Task: estimate the RPBE result for Heusler Cu2NiSn.
Answer: lattice constant a 6.143 Å
Experimentally, it has a = 5.958 Å (Cu2MnAl type).

Task: estimate the rVV10 result for hexagonal Mn5Si3 (P63/mcm) (remark: in its own antiferromagnetic order).
Answer: net magnetic moment 0.00 μB per atom